Calculated properties

1. 6-layer MoS2 film with stacking AbA BcB CaC BcB CaC BcB, lettered from the bottom, anion positions in capital letters, lowest atomic plane first: r2SCAN+rVV10 (remark: not checked against measurements) share of the valence band maximum on layer 6 from the bottom 4 %, conduction band minimum relative to the vacuum above (at K) -4.439 eV, share of the conduction band minimum on layer 1 from the bottom 100 %, share of the conduction band minimum on layer 2 from the bottom 0.00 %, share of the conduction band minimum on layer 3 from the bottom 0.00 %, share of the conduction band minimum on layer 4 from the bottom 0.00 %